compound & symmetry & method & formation energy [eV/atom] \\
\hline
Ca2NiTeO6 & P21/c & r²SCAN+U & -2.2 \\
RhPd$_2$Cu & #123 & DFT-r2SCAN & 0.0 \\
TiTaMn2 & P4/mmm & DFT-r2SCAN & -0.1 \\
La6CAs2 & P21/c & r²SCAN+rVV10 & -0.9 \\